DFT results

formula & case & method & remark & substitutional energy of Ta in place of N (Ta from bulk Ta, N to NH$_3$ gas − 3/2 H$_2$) [eV] & energy change on moving the impurity to this site from an equivalent site 4.3 Å below the surface [eV] \\
\hline
Ta substituting for one N atom 2.1 Å below the (100) surface of TiN & Ta shifts off the site during geometry optimization & r2SCAN+rVV10 on rescaled rev-vdW-DF2 geometries & the same calculation in rev-vdW-DF2 missed its lab check on pure metals; metastable, as a structure with a displaced host atom lies over 1 eV lower & 12.25 & 0.28 \\